With LAK on r²SCAN geometries, we obtain for an O atom (bonded to 4 In; 3.71 Å from the defect) at interstitial H (charge -1; as H on metal; nearest metals In at 1.8 Å, In at 2.0 Å, In at 2.2 Å, In at 3.0 Å and In at 3.4 Å) in amorphous In2O3 (a-In2O3) (remark: such values missed their lab check; a learned potential made the glass; usually not the lowest form at this charge; includes a lasting rearrangement of the glass) a ¹⁷O quadrupolar coupling constant C_Q of -2.54 MHz.